First-principles data

crystal  space group  functional  remark  magnetic moment [μB per atom]
CrWN2  R3m  BEEF-vdW  not the ground state  0.64